Computed values

HISS run on tetragonal UNI [#129] (remark: doubtful) finished: theoretical electronic band gap = 2.33 eV
DFT (r2SCAN) run on orthorhombic GaHf3O [#63] finished: theoretical electronic band gap = 0.00 eV
HSE06+D3(BJ) run on monoclinic Pt4S2Se3Te3 [#8], atomically thin sheet, 1-layer finished: theoretical electronic band gap = 0.59 eV
DFT (PBEsol) run on tetragonal MoW [#129], (100) surface plane, 4.4 Å thick finished: theoretical electronic band gap = 0.00 eV
HSE03 run on In2La6N, (111)-oriented film, slab thickness of about 12 Å, indexed in the ordered cell, In atoms nearest the surface replaced with Ga finished: theoretical electronic band gap = 0.00 eV
DFT (PBEsol) run on TiVO4 [C2221], (110) surface, 13.8 Å film finished: theoretical electronic band gap = 0.00 eV
AK13 run on monoclinic GaIn3Te4 [#8] finished: theoretical electronic band gap = 1.07 eV
hybrid DFT (HSE06) run on tetragonal Mo4Nb [#87], (100) surface plane, 7.1 Å thick finished: theoretical electronic band gap = 0.00 eV
HSE06+D3 run on rhombohedral ZnS2C2O6F6 [#148], atomically thin sheet, 1-layer finished: theoretical electronic band gap = 8.12 eV
hybrid DFT (HSE06) run on HfPd2Cu [Pmmn], (100) surface, 9.1 Å film finished: theoretical electronic band gap = 0.00 eV
hybrid DFT (HSE06) run on orthorhombic PtCaSi [#62], (010) surface plane, 6.5 Å thick finished: theoretical electronic band gap = 0.00 eV
DFT (PBEsol) run on orthorhombic Zn5Pd [#38], (010) surface plane, 7.0 Å thick finished: theoretical electronic band gap = 0.00 eV
DFT (PBEsol) run on rhombohedral Bi6AuPd3Sb2 [#148] finished: theoretical electronic band gap = 0.00 eV
DFT (PBEsol) run on monoclinic AgPt2Ge [#12] finished: theoretical electronic band gap = 0.00 eV
sX-LDA run on trigonal GaCaLiF6 [#149], (11-20) surface plane, 5.1 Å thick finished: theoretical electronic band gap = 7.68 eV
HISS run on Sc6In2N [Fm-3m], (111) surface, 15.4 Å film finished: theoretical electronic band gap = 0.00 eV